Simulation summary

elementary step SiH2I2* → SiH2I* + I* over Co/Si-terminated CoSi(100) with 20.5 Co adatoms per nm², surface cell area 1.17 nm² by harmonic transition-state theory on r2SCAN+rVV10//rev-vdW-DF2 (remark: the same calculation in rev-vdW-DF2 missed its lab check on clean surfaces' barriers; the energy of spin polarization is rev-vdW-DF2's; an adsorbed state may be short-lived; it may split as it lands; the slab's lower magnetic state isn't used; further bonds break past the saddle) → log10 of the rate constant of the forward reaction in s⁻¹ at 200 °C 12.0, log10 of the rate constant of the forward reaction in s⁻¹ at 300 °C 12.1, log10 of the rate constant of the forward reaction in s⁻¹ at 400 °C 12.2
transfer of one iodine atom from ScI3* to the surface, leaving ScI2*, on Al3Sc(111) (Al/Sc-terminated, 3.4 preadsorbed CH3CH(CH2)CH3/nm²), surface cell area 1.16 nm² by harmonic transition-state theory on RPBE//rev-vdW-DF2 (remark: the layer rearranges into a higher form than its reference, and a lower one may exist; the barrier may be too high, as the path starts above the reactants' lowest state; the saddle has no imaginary mode on a rigid slab; may be too fast, as any rise to the separated fragments isn't counted; the reactant is unbound in this method, so this means little) → log10 of the rate constant of the forward reaction in s⁻¹ at 200 °C 10.3, log10 of the rate constant of the forward reaction in s⁻¹ at 300 °C 10.6, log10 of the rate constant of the forward reaction in s⁻¹ at 400 °C 10.9
the reaction Rh(EtCp)(cod)* → Rh(cod)* + (EtCp)* on Rh(111) precovered with 7.6 O per nm², 1.57 nm² cell, cod: 1,5-cyclooctadiene by harmonic transition-state theory on rev-vdW-DF2 (remark: this method missed its lab check on clean surfaces' barriers; includes a transfer of charge that depends on the cell, and is probably overstated; the layer has a lower arrangement that the search missed; the layer rearranges into a higher form than its reference, and a lower one may exist; the search may have missed a lower arrangement of the layer; the saddle is mainly another motion than the bond's breaking; may be too fast, as any rise to the separated fragments isn't counted) → log10 of the rate constant of the forward reaction in s⁻¹ at 200 °C -0.9, log10 of the rate constant of the forward reaction in s⁻¹ at 300 °C 1.4, log10 of the rate constant of the forward reaction in s⁻¹ at 400 °C 2.9
the reaction AlH3(N(CH3)3)* → AlH2(N(CH3)3)* + H* on Al-terminated θ-CuAl2(001) precovered with 2.2 hfac per nm², 1.83 nm² cell, hfac: hexafluoroacetylacetonate by harmonic transition-state theory on r2SCAN+rVV10//rev-vdW-DF2 (remark: the same calculation in rev-vdW-DF2 missed its lab check on clean surfaces' barriers; the surface itself rearranges; the layer rearranges into a lower form than its reference; the layer has a lower arrangement that the search missed; counts from the reactant's rearranged layer; the top may be too high, as its layer is in a higher form than the reactant's; the search may have missed a lower arrangement of the layer; may be too fast, as any rise to the separated fragments isn't counted) → log10 of the rate constant of the forward reaction in s⁻¹ at 200 °C 8.3, log10 of the rate constant of the forward reaction in s⁻¹ at 300 °C 9.3, log10 of the rate constant of the forward reaction in s⁻¹ at 400 °C 10.1
the reaction SiI2N(CH3)2* → N(CH3)2* + SiI2* on Sc/Si-terminated ScSi(010) (axes c < a < b) by harmonic transition-state theory on RPBE//rev-vdW-DF2 (remark: a reactant or product has no intact minimum; further bonds break past the saddle) → log10 of the rate constant of the forward reaction in s⁻¹ at 200 °C 6.6, log10 of the rate constant of the forward reaction in s⁻¹ at 300 °C 7.8, log10 of the rate constant of the forward reaction in s⁻¹ at 400 °C 8.7
reaction Al(C2H5)(EtCp)* → Al(EtCp)* + C2H5* on Al-terminated NiAl(100) by harmonic transition-state theory on optB88-vdW//rev-vdW-DF2 (remark: the same calculation in rev-vdW-DF2 missed its lab check on barriers; an adsorbate's ring lies on the surface, and has nearly left its metal; the saddle is mainly another motion than the bond's breaking) → log10 of the rate constant of the forward reaction in s⁻¹ at 200 °C 5.1, log10 of the rate constant of the forward reaction in s⁻¹ at 300 °C 6.3, log10 of the rate constant of the forward reaction in s⁻¹ at 400 °C 7.2, log10 kb (s⁻¹ per site, unit coverages) at 300 °C 3.1
dissociation of adsorbed CH3N(CH2)CH2 into adsorbed CH2NCH2 and CH3 on Al/Cu-terminated η2-CuAl(001) (axis setting b < c < a) by harmonic transition-state theory on rev-vdW-DF2 (remark: this method missed its lab check on barriers; a stray imaginary mode, so a lower structure may lie near) → log10 of the rate constant of the forward reaction in s⁻¹ at 200 °C -3.8, log10 of the rate constant of the forward reaction in s⁻¹ at 300 °C -0.6, log10 of the rate constant of the forward reaction in s⁻¹ at 400 °C 1.7, log10 kb (s⁻¹ per site, unit coverages) at 300 °C -5.8
decomposition of N2O* to NO* + N* over Mo(110) in the presence of coadsorbed cyclopentadienyl (Cp) at 2.3 nm⁻², surface cell area 1.75 nm² by harmonic transition-state theory on r2SCAN+rVV10//rev-vdW-DF2 (remark: the same calculation in rev-vdW-DF2 missed its lab check on clean surfaces' barriers; an adsorbed state may be short-lived; it may split as it lands) → log10 of the rate constant of the forward reaction in s⁻¹ at 200 °C 8.1, log10 of the rate constant of the forward reaction in s⁻¹ at 300 °C 9.0, log10 of the rate constant of the forward reaction in s⁻¹ at 400 °C 9.6
cyclo[C(CH3)(NCH3)N(CH3)SiH](ads) → SiHC(CH3)(NCH3)2(ads) on Co(0001) by harmonic transition-state theory on r2SCAN+rVV10//rev-vdW-DF2 (remark: the same calculation in rev-vdW-DF2 missed its lab check on barriers; the barrier may be far too high, as the path may not begin at the reactant's lowest pose; only an estimate, as no saddle converged) → log10 of the rate constant of the forward reaction in s⁻¹ at 200 °C -15.8, log10 of the rate constant of the forward reaction in s⁻¹ at 300 °C -10.7, log10 of the rate constant of the forward reaction in s⁻¹ at 400 °C -7.1
reaction Mo(Cp)* + H* → Mo* + CpH* on Si-terminated Mo5Si3(110) by harmonic transition-state theory on rev-vdW-DF2 (remark: this method missed its lab check on barriers) → log10(kf/s⁻¹) at 200 °C, per site at unit coverages -26.8, log10(kf/s⁻¹) at 300 °C, per site at unit coverages -19.9, log10(kf/s⁻¹) at 400 °C, per site at unit coverages -15.0, log10 kb (s⁻¹ per site, unit coverages) at 300 °C 1.5
carbon-depositing step CC(O)CHC(O)O* → OC(O)CHCO* + C* on the (111) face of platinum by harmonic transition-state theory on RPBE//rev-vdW-DF2 → log10 of the rate constant of the forward reaction in s⁻¹ at 200 °C 8.3, log10 of the rate constant of the forward reaction in s⁻¹ at 300 °C 9.2, log10 of the rate constant of the forward reaction in s⁻¹ at 400 °C 9.8, log10 kb (s⁻¹ per site, unit coverages) at 300 °C 3.2
Hf(NH2)(HF)F2* formation from Hf(NH3)F3* on Hf/N-terminated HfN(100) by harmonic transition-state theory on r2SCAN+rVV10//rev-vdW-DF2 (remark: the same calculation in rev-vdW-DF2 missed its lab check on barriers) → log10 of the rate constant of the forward reaction in s⁻¹ at 200 °C -4.9, log10 of the rate constant of the forward reaction in s⁻¹ at 300 °C -1.8, log10 of the rate constant of the forward reaction in s⁻¹ at 400 °C 0.5, log10 of the reverse rate coefficient in s⁻¹ at 300 °C 11.9
elementary step Mo(NH)F4* + H* → Mo(NH)F3* + HF* on β-Mo2N(001) with mixed Mo/N termination by harmonic transition-state theory on r2SCAN+rVV10//rev-vdW-DF2 (remark: the same calculation in rev-vdW-DF2 missed its lab check on barriers; only an estimate, as no saddle converged) → log10(kf/s⁻¹) at 200 °C, per site at unit coverages -8.8, log10(kf/s⁻¹) at 300 °C, per site at unit coverages -4.8, log10(kf/s⁻¹) at 400 °C, per site at unit coverages -2.0
surface reaction SiF2N(CH3)2* → N(CH3)2* + SiF2* on the Si termination of HfSi(210) indexed with b < c < a by harmonic transition-state theory on optB88-vdW//rev-vdW-DF2 (remark: the same calculation in rev-vdW-DF2 missed its lab check on barriers) → log10 of the rate constant of the forward reaction in s⁻¹ at 200 °C 6.8, log10 of the rate constant of the forward reaction in s⁻¹ at 300 °C 8.1, log10 of the rate constant of the forward reaction in s⁻¹ at 400 °C 9.0, log10 kb (s⁻¹ per site, unit coverages) at 300 °C 11.6
reaction Si3H8* → SiH3SiH2SiH2* + H* on Si-terminated PtSi(011) (axes b < a < c) precovered with 3.8 CH2CHCH2 per nm², surface cell area 1.58 nm² by harmonic transition-state theory on rev-vdW-DF2 (remark: this method missed its lab check on clean surfaces' barriers; the saddle has no imaginary mode on a rigid slab) → log10 of the rate constant of the forward reaction in s⁻¹ at 200 °C 3.6, log10 of the rate constant of the forward reaction in s⁻¹ at 300 °C 4.9, log10 of the rate constant of the forward reaction in s⁻¹ at 400 °C 5.7, log10 kb (s⁻¹ per site, unit coverages) at 300 °C 1.6, common logarithm of the reaction probability per surface collision from the gas phase at 300 °C, layer blocking not included -7.9
surface step TiF4* + SiCl3* → TiF3* + SiCl3F* on the Si/Ti-terminated (0001) face of Ti5Si3 by harmonic transition-state theory on RPBE//rev-vdW-DF2 (remark: the program warned about an electronic state; the barrier may be too low, as DFT didn't follow the whole path; a much lower path may exist) → log10(kf/s⁻¹) at 200 °C, per site at unit coverages -1.0, log10(kf/s⁻¹) at 300 °C, per site at unit coverages 1.5, log10(kf/s⁻¹) at 400 °C, per site at unit coverages 3.2, log10 kb (s⁻¹ per site, unit coverages) at 300 °C 4.4